In$_3$Zn$_2$Y$_3$ (Cmcm) was studied in r²SCAN, where its n(Y 4d) per atom summed over filled states equals 2.1, its Y 4d-band center vs. E$_F$ (occupied states) equals -1.77 eV, its n(Zn 3d) per atom summed over filled states equals 9.9, its Zn 3d-band center vs. E$_F$ (occupied states) equals -7.44 eV, its n(In 5s) per atom summed over filled states equals 1.2 and its In 5s-band center vs. E$_F$ (occupied states) equals -5.90 eV.
RhMgY (Pnma) was studied in r²SCAN, where its L* (CIELAB colour) equals 80, its color coordinate a* equals 0.00, its b* value equals 0.00 and its CIE 1976 a,b chroma equals 1.
In$_2$SrBaGe$_2$ (P-3m1) was studied in r²SCAN, where its Sr NQCC (absolute value) equals 12.3 MHz, its Sr NQR frequency ν$_{NQR}$ (highest line) equals 2.06 MHz, its main component V$_{zz}$ of the EFG tensor at In equals 0.73 ×10²¹ V/m², its (V$_{xx}$ − V$_{yy}$)/V$_{zz}$ at the In site equals 0.00, its In NQCC (absolute value) equals 13.6 MHz and its In NQR frequency ν$_{NQR}$ (highest line) equals 2.27 MHz.
Within r2SCAN+rVV10, CaIn3Bi2 (C2/c) is found to have an average net Bader charge per Ca atom of 1.34 e, an average net Bader charge per In atom of -0.02 e and an average net Bader charge per Bi atom of -0.65 e.
In$_2$Mg$_2$Ba (P4/nmm) was studied in r²SCAN, where its imaginary dielectric function ε$_2$ (interband only) at 0.5 eV equals 54, its imaginary dielectric function ε$_2$ (interband only) at 0.75 eV equals 31, its imaginary dielectric function ε$_2$ (interband only) at 1 eV equals 25, its imaginary dielectric function ε$_2$ (interband only) at 1.25 eV equals 14, its imaginary dielectric function ε$_2$ (interband only) at 1.5 eV equals 10 and its imaginary dielectric function ε$_2$ (interband only) at 2 eV equals 14.
NdCsO$_2$ (P6$_3$/mmc) was studied in r²SCAN, where its m$_h$* (ab plane) equals 3.8 m_e and its hole effective mass along c equals 2.2 m_e.
Within r2SCAN+rVV10, C$_{14}$H$_{12}$Cl$_2$CuN$_4$S$_2$ (P2$_1$) is found to have a V/N of 11 Å3/atom.
Within HSE06, BiNa$_6$F$_{12}$ (P-1) is found to have a computed minimum direct band gap of 2.82 eV and a computed E$_g$ (with SOC) of 2.80 eV.
Within r²SCAN, PdSc$_6$P$_2$S$_3$ (C2/m) is found to have a N(E$_F$) of 0.44 per eV per atom.
GaCsAsH (P3m1) was studied in r2SCAN+rVV10, where its m$_h$* (ab plane) equals 0.44 m_e and its hole effective mass along c equals 4.3 m_e.
In$_2$AuPdSr (P4/nmm) was studied in r²SCAN, where its main component V$_{zz}$ of the EFG tensor at Sr equals 0.58 ×10²¹ V/m², its (V$_{xx}$ − V$_{yy}$)/V$_{zz}$ at the Sr site equals 0.00, its Sr NQCC (absolute value) equals 4.28 MHz, its Sr NQR frequency ν$_{NQR}$ (highest line) equals 0.714 MHz, its main component V$_{zz}$ of the EFG tensor at Pd equals 5.87 ×10²¹ V/m² and its (V$_{xx}$ − V$_{yy}$)/V$_{zz}$ at the Pd site equals 0.00.
Sr2AlSiP (P21/m) was studied in r2SCAN+rVV10, where its formation energy equals -0.8 eV/atom.
Within r²SCAN, Mg2CuN (Cmcm) is found to have a formation energy of -0.4 eV/atom.
InY$_5$Se$_4$ (I4/m) was studied in r2SCAN+rVV10, where its bare intraband plasma frequency ħω_p equals 3.62 eV, its smallest principal value of unscreened ħω_p equals 3.42 eV, its solar absorptivity of the opaque material equals 55 %, its visible light transmission (VLT) through a 10 nm film equals 44 % and its average imaginary part of the interband relative permittivity (800–2500 nm) equals 15.
Rb2HfO3 (Cmcm) was studied in r²SCAN, where its electron band mass equals 0.45 m_e.
Within r²SCAN, InIr$_2$NiB (P4/mmm) is found to have a N(E$_F$) of 0.25 per eV per atom.
OsIn$_3$Na$_3$O$_8$ (R-3m) was studied in r²SCAN, where its m$_h$* (ab plane) equals 2.9 m_e.
Within r2SCAN+U, V$_2$O$_3$ (P1) is found to have a C$_{44}$ of 102 GPa, a C$_{55}$ of 101 GPa, a C$_{66}$ of 124 GPa, a C$_{14}$ of -9.8 GPa, a C$_{15}$ of 0.5 GPa and a C$_{16}$ of -0.2 GPa.
Within r2SCAN+rVV10, GaHg$_2$AgSe$_4$ (I-42m) is found to have an orbital-resolved DOS at E$_F$ for Ag 4d (eV⁻¹ per Ag atom) of 0.002, an orbital-resolved DOS at E$_F$ for Hg 5d (eV⁻¹ per Hg atom) of 0.00, an orbital-resolved DOS at E$_F$ for Ga 4s (eV⁻¹ per Ga atom) of 0.00, an orbital-resolved DOS at E$_F$ for Ga 4p (eV⁻¹ per Ga atom) of 0.00 and an orbital-resolved DOS at E$_F$ for Se 4p (eV⁻¹ per Se atom) of 0.003.
Within r²SCAN, Al$_5$Cu$_4$Ni (C2/m) (remark: metallic, and in good metals electrons carry most of the heat) is found to have an electronic part of the thermal conductivity at 300 K derived from the electrical resistivity via the W–F law of 130 W/mK, a K/G of 1.71, a v$_l$ of 6.55 km/s, a v$_t$ of 3.76 km/s, a mean sound speed of 4.17 km/s, a Θ$_D$ of 523 K and a minimum lattice thermal conductivity of 1.4 W/mK.
PdZr$_6$N (P-1) was studied in r²SCAN, where its minimum zirconium–nitrogen bond distance d$_{min}$ equals 2.20 Å and its minimum zirconium–palladium bond distance d$_{min}$ equals 2.67 Å.
Al$_5$Ba$_6$N (R-3c) was studied in r²SCAN, where its smallest aluminum–aluminum separation d$_{min}$ equals 2.72 Å and its minimum barium–nitrogen bond distance d$_{min}$ equals 2.75 Å.
NpCr$_2$Rb$_3$Se$_6$ (C2/m) was studied in r2SCAN+rVV10, where its E above hull equals 44 meV per atom, its cohesive energy (E$_{coh}$) equals 3.88 eV/atom, its density ρ equals 5.54 g/cm^3 and its SOC-corrected formation energy equals -1.277 eV/atom.
Within GW (G0W0@HSE06), Zn$_2$HgO$_3$ (Fdd2) is found to have a VBM quasiparticle weight Z of 0.74 and a quasiparticle renormalization factor Z at the CBM of 0.80.